OFR2 gives trigonal Zr3SrBa2O9 [#156] (in the unit cell of Ba2SrTi3O9) a calculated band gap of 3.58 eV.